Q: What does r2SCAN give for InAlHf2O6 (P4/mmm) (on the lattice of LiAlHf2O6)?
A: The mean distance to the nearest neighbour is 2.136 Å and the mean distance from the In site to its 20 nearest neighbours is 3.236 Å.

Q: What does PBE give for cubic BaZrO₃ (Pm3̄m) (in the unit cell of BaTiO₃)?
A: The mean distance to the nearest neighbour is 2.180 Å and the mean distance from the Zr site to its 6 nearest neighbours is 2.014 Å.

Task: estimate the PBEsol result for Zr6AlSb (C2/m) (+2% biaxial strain in the (001) plane, other dimensions held).
Answer: mean distance to the nearest neighbour 3.035 Å, shortest distance from Sb to its first shell of neighbours 3.128 Å and longest distance from Sb to its first shell of neighbours 3.207 Å

Q: What does PBEsol give for tetragonal K₂PdBr₄ (P4/mmm) (in the unit cell of K₂PdCl₄)?
A: The mean distance to the nearest neighbour is 2.644 Å and the mean distance from the Br site to its first shell of neighbours is 2.419 Å.